1. Ru(CH2CHCHCH2)(PhEt) adsorbed on Ru(0001) precovered with 1.3 PhEt per nm², 1.59 nm² cell, PhEt: ethylbenzene: rev-vdW-DF2 (remark: this method missed its lab check on clean surfaces; an adsorbate's ring lies on the surface, and has nearly left its metal; a bond is so stretched that an adsorbate may be little more than its pieces) adsorption energy relative to that on the clean surface (positive = destabilized) 0.88 eV